DFT results

| compound | case | functional | remark | result |
|---|---|---|---|---|
| hydroxylated (101) surface of α-cristobalite SiO2, 4.9 OH nm⁻², all single silanols | reaction O-TaCl4* + Si2H6 → O-TaHCl3* + SiH2(SiH3)Cl (ligand swap with a co-reactant; following O-H* + TaCl5 → O-TaCl4* + HCl; the grafted Ta is bonded to one O and one OH of the surface), 1.63 nm² supercell | ωB97M-V//r2SCAN+rVV10 | not checked against measurements | E_a from the adsorbed state 1.12 eV; E_TS relative to separated reactants 0.61 eV; backward barrier from the adsorbed products 0.52 eV; energetic span of the reaction path, desorption included (largest rise from any state to a later one) 1.12 eV |
| otherwise H-saturated Si(110) | reaction GeH3* → GeH* + H2(g) (elimination from an adsorbed fragment; the group's H leaves with one of its own H atoms) at two bonded surface atoms (Si-GeH3 and Si-H), 1.25 nm² supercell | r2SCAN+rVV10 | not checked against measurements; a higher saddle may lie on the way; the saddle covers only part of the step; the surface rearranged as it relaxed | E_act 1.71 eV; backward barrier from the adsorbed products 0.41 eV |